First-principles data

| Formula | Space group | System | Method | Result |
|---|---|---|---|---|
| C54 TiSi2 | Fddd | (001) surface, 8.6 Å film | DFT (PBE) | average nearest-neighbor distance ⟨dNN⟩ 2.507 Å; film thickness measured between the outermost atomic centers 6.426 Å; shortest nearest-neighbor distance 2.479 Å |
| Mg₃Ru₂(001) surface | P4₁32, No. 213 | slab thickness = 3.5 Å | DFT (PBE) | average nearest-neighbor distance ⟨dNN⟩ 2.628 Å; film thickness measured between the outermost atomic centers 2.831 Å; shortest nearest-neighbor distance 2.354 Å |
| Hf₂Zr₂Se₅Te₃ | Pm, No. 6 | atomically thin sheet, 2-layer slab | PBE+D3(BJ) | average nearest-neighbor distance ⟨dNN⟩ 2.719 Å; thickness d from the bottommost to the topmost atom 9.800 Å; average interlayer spacing 6.347 Å |
| 6R-tantalum diselenide | - | atomically thin sheet, 1L nanosheet | PBE+D3(BJ) | average nearest-neighbor distance ⟨dNN⟩ 2.600 Å; thickness d from the bottommost to the topmost atom 3.334 Å; length of lattice vector a 3.456 Å |
| ZrSeTe | P3m1 | sheet, 4 layers | PBE+D3(BJ) | average nearest-neighbor distance ⟨dNN⟩ 2.747 Å; thickness d from the bottommost to the topmost atom 22.46 Å; average interlayer spacing 6.343 Å |
| Pb6S3Se2Te | C2/m | (100) surface, 6.4 Å film | DFT (PBEsol) | average nearest-neighbor distance ⟨dNN⟩ 2.720 Å; film thickness measured between the outermost atomic centers 4.660 Å; shortest nearest-neighbor distance 2.538 Å |
| GaAlAsP | Cm | (010) surface, 11.8 Å film | DFT (r2SCAN) | average nearest-neighbor distance ⟨dNN⟩ 2.368 Å; film thickness measured between the outermost atomic centers 10.44 Å; shortest nearest-neighbor distance 2.315 Å |
| δ′-dititanium nitride(110) surface | - | slab thickness = 5.8 Å | DFT (PBEsol) | average nearest-neighbor distance ⟨dNN⟩ 1.969 Å; film thickness measured between the outermost atomic centers 4.286 Å; shortest nearest-neighbor distance 1.905 Å |
| MoN | P63/mmc | (11-20) surface, 7.1 Å film | DFT (PBEsol) | average nearest-neighbor distance ⟨dNN⟩ 2.086 Å; film thickness measured between the outermost atomic centers 5.547 Å; shortest nearest-neighbor distance 2.031 Å |
| RuCuAl4 | R-3m | (11-20) surface, 8.2 Å film | DFT (PBEsol) | average nearest-neighbor distance ⟨dNN⟩ 2.458 Å; film thickness measured between the outermost atomic centers 6.237 Å; shortest nearest-neighbor distance 2.416 Å |
| magnesium metasilicate(100) surface | C2/m, No. 12 | slab thickness = 20.8 Å | DFT (PBE) | average nearest-neighbor distance ⟨dNN⟩ 1.786 Å; film thickness measured between the outermost atomic centers 19.73 Å; shortest nearest-neighbor distance 1.629 Å |
| CaB6 | Pm-3m | (110) surface, 11.7 Å film | DFT (r2SCAN) | average nearest-neighbor distance ⟨dNN⟩ 1.854 Å; film thickness measured between the outermost atomic centers 10.48 Å; shortest nearest-neighbor distance 1.637 Å |